compound & symmetry & method & remark & result \\
\hline
In4TeSe2S & P3m1 & SevenNet-l3i5+D3(BJ) (machine-learned potential) & without LO-TO splitting & top optical phonon 244 cm⁻¹ \\
CuNi2AuIn2 & Cmmm & PET-OMat-S (machine-learned potential) & - & bulk modulus 95 GPa \\